Calculated properties

r²SCAN run on perovskite LiEuH3 finished: scattering efficiency per unit path length and solid angle of the strongest Raman peak = 0 ×10⁻⁹ per cm per sr, total Raman scattering efficiency S = 0 ×10⁻⁹ per cm per sr
r²SCAN run on ScCo (space group Pm-3m, No. 221) finished: scattering efficiency per unit path length and solid angle of the strongest Raman peak = 0 ×10⁻⁹ per cm per sr, total Raman scattering efficiency S = 0 ×10⁻⁹ per cm per sr
r²SCAN run on Pt2CuIn (space group P4/mmm, No. 123) finished: scattering efficiency per unit path length and solid angle of the strongest Raman peak = 0 ×10⁻⁹ per cm per sr, total Raman scattering efficiency S = 0 ×10⁻⁹ per cm per sr
r²SCAN run on Cu7Si (space group Fm-3m, No. 225) finished: scattering efficiency per unit path length and solid angle of the strongest Raman peak = 0 ×10⁻⁹ per cm per sr, total Raman scattering efficiency S = 0 ×10⁻⁹ per cm per sr
r2SCAN+U run on FeO (space group C2/m, No. 12) finished: scattering efficiency per unit path length and solid angle of the strongest Raman peak = 0 ×10⁻⁹ per cm per sr, total Raman scattering efficiency S = 0 ×10⁻⁹ per cm per sr
r²SCAN run on Sc3MgC (space group Pm-3m, No. 221) finished: scattering efficiency per unit path length and solid angle of the strongest Raman peak = 0 ×10⁻⁹ per cm per sr, total Raman scattering efficiency S = 0 ×10⁻⁹ per cm per sr
r²SCAN run on TmRh3C (space group Pm-3m, No. 221) finished: scattering efficiency per unit path length and solid angle of the strongest Raman peak = 0 ×10⁻⁹ per cm per sr, total Raman scattering efficiency S = 0 ×10⁻⁹ per cm per sr
r²SCAN run on NiCu2Zn (space group P4/mmm) finished: scattering efficiency per unit path length and solid angle of the strongest Raman peak = 0 ×10⁻⁹ per cm per sr, total Raman scattering efficiency S = 0 ×10⁻⁹ per cm per sr
r2SCAN+rVV10 run on cubic antiperovskite Ba3SnO finished: scattering efficiency per unit path length and solid angle of the strongest Raman peak = 0 ×10⁻⁹ per cm per sr, total Raman scattering efficiency S = 0 ×10⁻⁹ per cm per sr
r²SCAN run on cubic perovskite SrRuO3 finished: scattering efficiency per unit path length and solid angle of the strongest Raman peak = 0 ×10⁻⁹ per cm per sr, total Raman scattering efficiency S = 0 ×10⁻⁹ per cm per sr
r²SCAN run on B2 TiCo finished: scattering efficiency per unit path length and solid angle of the strongest Raman peak = 0 ×10⁻⁹ per cm per sr, total Raman scattering efficiency S = 0 ×10⁻⁹ per cm per sr
r²SCAN run on NiIr7 (space group Fm-3m, No. 225) finished: scattering efficiency per unit path length and solid angle of the strongest Raman peak = 0 ×10⁻⁹ per cm per sr, total Raman scattering efficiency S = 0 ×10⁻⁹ per cm per sr